BaYCuSe3 [Cmcm], bands: hse06, direction: fastest, kelvin: 300, field: 100, length: 50, mass: 0.44 | ensemble Monte Carlo (on r²SCAN's valleys corrected by HSE06, with an input set by hand) (remark: with an input chosen by hand) | electron ⟨v⟩ over the first 50 nm travelled at F = 100 kV/cm 0.43 10⁷ cm/s | MC-simulated electron mobility μ_n along the applied field 46 cm²/(V s)
SrZnSe2 [Pmn21] | ensemble Monte Carlo (on r²SCAN's valleys corrected by HSE06) | electron ⟨v⟩ over the first 50 nm travelled at F = 100 kV/cm 0.89 10⁷ cm/s | electron drift velocity under an applied field of 100 kV/cm 0.96 10⁷ cm/s
spinel zinc thioaluminate | ensemble Monte Carlo (on r²SCAN's valleys corrected by HSE06) | electron ⟨v⟩ over the first 50 nm travelled at F = 100 kV/cm 0.845 10⁷ cm/s | electron drift velocity under an applied field of 100 kV/cm 0.89 10⁷ cm/s
Ag2InBS4 [I-4] | ensemble Monte Carlo (on r²SCAN's valleys corrected by HSE06) | electron ⟨v⟩ over the first 50 nm travelled at F = 100 kV/cm 2.24 10⁷ cm/s | electron drift velocity under an applied field of 100 kV/cm 1.35 10⁷ cm/s
chalcopyrite magnesium germanium arsenide, bands: hse06, direction: fastest, kelvin: 300, field: 100, length: 50, height: 0.55 | ensemble Monte Carlo (on r²SCAN's valleys corrected by HSE06, with an input set by hand) (remark: with an input chosen by hand) | electron ⟨v⟩ over the first 50 nm travelled at F = 100 kV/cm 3.93 10⁷ cm/s | MC-simulated electron mobility μ_n along the applied field 3600 cm²/(V s)
tetragonal CdS4Zn3 [I-42m, tetragonal], bands: hse06, direction: fastest, kelvin: 300, field: 100, length: 50 | ensemble Monte Carlo (on r²SCAN's valleys corrected by HSE06) | electron ⟨v⟩ over the first 50 nm travelled at F = 100 kV/cm 2.18 10⁷ cm/s | MC-simulated electron mobility μ_n along the applied field 500 cm²/(V s)
tetragonal BeS4Zn3 [I-42m, tetragonal], bands: hse06, direction: fastest, kelvin: 300, field: 100, length: 50, height: 1.0 | ensemble Monte Carlo (on r²SCAN's valleys corrected by HSE06, with an input set by hand) (remark: with an input chosen by hand) | electron ⟨v⟩ over the first 50 nm travelled at F = 100 kV/cm 1.75 10⁷ cm/s | MC-simulated electron mobility μ_n along the applied field 390 cm²/(V s)
tetragonal AgGaS4Zn2 [I-42m, tetragonal], bands: hse06, direction: fastest, kelvin: 300, field: 100, length: 50, mass: 0.21, screening: 0.065 | ensemble Monte Carlo (on r²SCAN's valleys corrected by HSE06, with an input set by hand) (remark: with an input chosen by hand) | electron ⟨v⟩ over the first 50 nm travelled at F = 100 kV/cm 1.79 10⁷ cm/s | MC-simulated electron mobility μ_n along the applied field 380 cm²/(V s)
tetragonal CdSe5Zn4 [I-4m2, tetragonal] | ensemble Monte Carlo (on r²SCAN's valleys corrected by HSE06) | electron ⟨v⟩ over the first 50 nm travelled at F = 100 kV/cm 3.45 10⁷ cm/s | electron drift velocity under an applied field of 100 kV/cm 0.85 10⁷ cm/s
orthorhombic BaCuScSe3 [Cmcm, orthorhombic], bands: hse06, direction: fastest, kelvin: 300, field: 100, length: 50, mass: 0.4 | ensemble Monte Carlo (on r²SCAN's valleys corrected by HSE06, with an input set by hand) (remark: with an input chosen by hand) | electron ⟨v⟩ over the first 50 nm travelled at F = 100 kV/cm 0.54 10⁷ cm/s | MC-simulated electron mobility μ_n along the applied field 62 cm²/(V s)
CuMg2InS4 [Pmn21], bands: hse06, direction: fastest, kelvin: 300, field: 100, length: 50 | ensemble Monte Carlo (on r²SCAN's valleys corrected by HSE06) | electron ⟨v⟩ over the first 50 nm travelled at F = 100 kV/cm 1.86 10⁷ cm/s | MC-simulated electron mobility μ_n along the applied field 500 cm²/(V s)
orthorhombic AsCdP [I2_12_12_1, orthorhombic] | ensemble Monte Carlo (on r²SCAN's valleys corrected by HSE06) | electron ⟨v⟩ over the first 50 nm travelled at F = 100 kV/cm 2.51 10⁷ cm/s | electron drift velocity under an applied field of 100 kV/cm 0.50 10⁷ cm/s
orthorhombic CaCd2SSe2 [Cmc2_1, orthorhombic] | ensemble Monte Carlo (on r²SCAN's valleys corrected by HSE06) | electron ⟨v⟩ over the first 50 nm travelled at F = 100 kV/cm 1.66 10⁷ cm/s | electron drift velocity under an applied field of 100 kV/cm 1.29 10⁷ cm/s
tetragonal BeCd3S4 [I-42m, tetragonal] | ensemble Monte Carlo (on r²SCAN's valleys corrected by HSE06) | electron ⟨v⟩ over the first 50 nm travelled at F = 100 kV/cm 1.96 10⁷ cm/s | electron drift velocity under an applied field of 100 kV/cm 1.97 10⁷ cm/s
SbSiTe3 [R-3] | ensemble Monte Carlo (on r²SCAN's valleys corrected by HSE06) | electron ⟨v⟩ over the first 50 nm travelled at F = 100 kV/cm 0.84 10⁷ cm/s | electron drift velocity under an applied field of 100 kV/cm 0.36 10⁷ cm/s
rhombohedral In3S6Sc [R3, rhombohedral] | ensemble Monte Carlo (on r²SCAN's valleys corrected by HSE06) | electron ⟨v⟩ over the first 50 nm travelled at F = 100 kV/cm 0.79 10⁷ cm/s | electron drift velocity under an applied field of 100 kV/cm 0.82 10⁷ cm/s
tetragonal lithium metathioborate (LiBS2) [I-42d, tetragonal] | ensemble Monte Carlo (on r²SCAN's valleys corrected by HSE06) | electron ⟨v⟩ over the first 50 nm travelled at F = 100 kV/cm 1.44 10⁷ cm/s | electron drift velocity under an applied field of 100 kV/cm 1.57 10⁷ cm/s
monoclinic STeZn2 [Cm, monoclinic] | ensemble Monte Carlo (on r²SCAN's valleys corrected by HSE06) | electron ⟨v⟩ over the first 50 nm travelled at F = 100 kV/cm 2.62 10⁷ cm/s | electron drift velocity under an applied field of 100 kV/cm 1.09 10⁷ cm/s
chalcopyrite lithium indium diselenide | ensemble Monte Carlo (on r²SCAN's valleys corrected by HSE06) | electron ⟨v⟩ over the first 50 nm travelled at F = 100 kV/cm 1.67 10⁷ cm/s | electron drift velocity under an applied field of 100 kV/cm 1.29 10⁷ cm/s
trigonal GeInO3 [P-31m, trigonal], bands: hse06, direction: fastest, kelvin: 300, field: 100, length: 50, height: 0.43 | ensemble Monte Carlo (on r²SCAN's valleys corrected by HSE06, with an input set by hand) (remark: with an input chosen by hand) | electron ⟨v⟩ over the first 50 nm travelled at F = 100 kV/cm 1.59 10⁷ cm/s | MC-simulated electron mobility μ_n along the applied field 340 cm²/(V s)
CuPt-ordered GaInP2 [R3m, rhombohedral] | ensemble Monte Carlo (on r²SCAN's valleys corrected by HSE06) | electron ⟨v⟩ over the first 50 nm travelled at F = 100 kV/cm 4.13 10⁷ cm/s | electron drift velocity under an applied field of 100 kV/cm 1.11 10⁷ cm/s
Zn3BeSe4 [I-42m], bands: hse06, direction: fastest, kelvin: 300, field: 100, length: 50 | ensemble Monte Carlo (on r²SCAN's valleys corrected by HSE06) | electron ⟨v⟩ over the first 50 nm travelled at F = 100 kV/cm 2.85 10⁷ cm/s | MC-simulated electron mobility μ_n along the applied field 670 cm²/(V s)
tetragonal AlBCu2S4 [I-4, tetragonal] | ensemble Monte Carlo (on r²SCAN's valleys corrected by HSE06) | electron ⟨v⟩ over the first 50 nm travelled at F = 100 kV/cm 1.43 10⁷ cm/s | electron drift velocity under an applied field of 100 kV/cm 1.29 10⁷ cm/s
tetragonal Cd4SeTe3 [I-42m, tetragonal], bands: hse06, direction: fastest, kelvin: 300, field: 100, length: 50 | ensemble Monte Carlo (on r²SCAN's valleys corrected by HSE06) | electron ⟨v⟩ over the first 50 nm travelled at F = 100 kV/cm 4.17 10⁷ cm/s | MC-simulated electron mobility μ_n along the applied field 1300 cm²/(V s)